Simulation summary

crystal	symmetry	functional	energy of the trivalent state above the divalent one [eV per ion]	shrinkage in volume from the divalent to the trivalent state [%]
CaEu$_4$N$_3$ (calcium europium nitride)	#160	r²SCAN+U	0.05	13.4
PbYbS$_2$ (lead ytterbium sulfide)	#166	r²SCAN+U	0.76	-0.6
EuRhSiH	#129	r²SCAN+U	0.45	11.5
Eu$_2$Pd$_5$AuH (europium palladium gold hydride)	#46	r²SCAN+U	-0.16	3.7
Ca$_2$Eu$_2$Sb$_2$O	#139	r²SCAN+U	1.14	5.2
Eu$_2$PBr	#166	r²SCAN+U	1.35	14.6
LiEu$_4$MgN$_2$ (lithium europium magnesium nitride)	#166	r²SCAN+U	0.37	13.1
intermetallic LiEu$_2$Ir	#225	r²SCAN+U	0.37	8.2
EuCuAs	P63/mmc	r²SCAN+U	0.87	9.3